DFT results

[ωB97M-V/SMD//B3LYP-D4] transition state in the aqueous oxidation of the Ge-H bond of GeH(GeH3)2-H (a cluster model of germanium) by HO2⁻, 1 further explicit water, etchant at 1 mol/L, one-step oxidation; at this point: Ge-O forms, H-O forms, Ge-H breaks and O-O breaks (remark: probably too high, as this functional overestimates saddles with a long O-O bond): Wiberg bond order between the central Ge and the leaving H = 0.65, IAO charge on the central Ge atom = 0.16 e, intrinsic atomic orbital (IAO) charge of the departing hydrogen = 0.07 e, Wiberg bond index (WBI) for the incipient Ge–O bond = 0.19